1. NiAu2 intermetallic (C2/m, no. 12), (001) slab, film 13.4 angstroms in thickness: PBEsol density of states N(E) averaged over approximately E_F ± 0.2 eV 0.898 states/eV per atom, spin polarization near the Fermi level -40.90 %, largest local magnetic moment (spin contribution) 0.324 Bohr magnetons
2. Hf2Zr7TiZn10 intermetallic (I4mm, no. 107): PBEsol average volume per atom 17.5 Å^3/atom
3. MgCu2SiS4 (Pmn21), Ti substituting for Cu, 1 in 8: HSE06 cell parameter a 7.570 Å, b-axis lattice constant 6.554 Å, cell parameter along the c axis 6.225 Å, mean distance between the dopant and its 4 nearest neighbours 2.472 Å, lattice volume change on a per-atom basis 1.747 %
4. Mg8LaZn4 intermetallic (I4/mmm, no. 139), Al-on-Zn substitution (Al_Zn) (site 1 of 2), sublattice concentration 1/16: PBEsol substitution energy E_sub 0.02 eV
5. LaSc2Ni intermetallic (P4/mmm, no. 123), (110) slab, film 4.6 angstroms in thickness: PBEsol surface formation energy 1.04 J m-2
6. Ti4Pd2Si3Ge (Amm2, no. 38): PBEsol average volume per atom 14.7 Å^3/atom
7. Rh7Sn intermetallic (Fm-3m, no. 225), In-on-Sn substitution (In_Sn), sublattice concentration 1/4: r²SCAN cell parameter a 7.716 Å, mean distance between the dopant and its 12 nearest neighbours 2.734 Å, lattice volume change on a per-atom basis -0.070 %
8. scheelite-type ZrSiO4, Ir-on-Zr substitution (Ir_Zr), sublattice concentration 1/8: r²SCAN+rVV10 calculated largest spacing between adjacent energy levels near the Fermi level 1.770 eV, calculated HOMO-LUMO gap 0.664 eV; vs experiment: undoped ZrSiO4 (phase not stated): band gap 6.5 eV (approximate)
9. Zn6S5Se(100) surface (C2, no. 5), film 11.5 angstroms in thickness: Stillinger-Weber (force field) surface formation energy 1.16 J m-2
10. YSc3Ni4 (R-3m), (10-10) surface, 5.1 Å film: HSE06 vacuum work function 3.27 eV
11. SnPSe3 (P21/c), Te substituting for Se (site 2 of 3), 1 in 24: HSE06 calculated largest spacing between adjacent energy levels near the Fermi level 2.246 eV, calculated HOMO-LUMO gap 2.246 eV; vs experiment: undoped SnPSe3 (P21/c): band gap 1.73 eV (single crystal)
12. AgCuZn2 (I-4m2), neutral Ag-on-Zn antisite (site 1 of 2), 36-atom cell, from the pure elements: r²SCAN ΔE_f 0.29 eV